r2SCAN-D4//ωB97X-D3(BJ) run on gaseous WO(OMe), name: methoxooxotungsten (remark: not checked against measurements; a ground state's spin is unsure) finished: first adiabatic ionization energy = 7.62 eV, adiabatic EA = 1.07 eV, negative-ion vertical detachment energy = 1.16 eV
rev-vdW-DF2//r2SCAN+rVV10 run on Cl-Si(100) surface (2×1, 1 Cl on each dimer atom), etch step (*Si)2(*SiCl)SiCl + H2O(g) → (*Si)2SiCl(OH) + *SiHCl (H2O breaking the Si-Si dimer bond), 1.18 nm² surface cell (remark: r2SCAN+rVV10 missed its lab check on barriers) finished: activation barrier relative to the adsorbed reactants = 1.27 eV, TS energy relative to isolated reactants = 1.14 eV, ΔE‡_rev = 1.32 eV, overall activation energy (maximum energy increase from any state to any subsequent state) = 1.27 eV
r2SCAN with HSE06 band edges run on beta-Si3N4 in P63/m, Ce on Si's site (remark: such peaks were too low in GaN; not checked against measurements) finished: emission peak energy for radiative hole capture in charge state -1 = 2.74 eV
DFT-r2SCAN run on In-Ga-Zn oxide (amorphous, 2:1:2 metal atomic ratio), O atom (bonded to 2 In and 1 Ga; 3.44 Å from the defect) at interstitial H (charge -1; as a hydroxyl; nearest metals Zn at 2.4 Å, Zn at 2.4 Å, Zn at 2.6 Å, In at 2.9 Å and In at 3.0 Å) (remark: such values missed their lab check; a learned potential made the glass; it may ionize in a larger cell; metals trap two of the electrons, and in HSE06 such forms are almost never as stable as charge +1; includes a lasting rearrangement of the glass) finished: ¹⁷O QCC (C_Q) = 5.86 MHz, quadrupole asymmetry parameter η = 0.19